DFT results

| compound | space group | method | colour CIELAB (L*) | colour CIELAB (a*) | colour CIELAB (b*) | colour CIELAB (C*) |
|---|---|---|---|---|---|---|
| LiDySn | P63mc | r²SCAN | 76 | 0.00 | 11 | 11 |
| TiTa2Nb | F-43m | r²SCAN | 73 | 4 | -2 | 5 |
| Sn2Au2Pd | No. 15 | r²SCAN | 87 | -1 | 4 | 4 |
| CuPtRuSi | No. 216 | r²SCAN | 75 | 6 | -1 | 6 |
| Bi5GaAu4 | No. 12 | r²SCAN+rVV10 | 88 | 0.00 | 4 | 4 |
| CaPd9Sb2 | P4/mmm | r²SCAN | 82 | -1 | 1 | 1 |
| Y2Au2Sn | P4/mbm | r²SCAN | 82 | 1 | 5 | 5 |
| InPd2Ca5 | No. 140 | r²SCAN | 82 | 3 | 3 | 4 |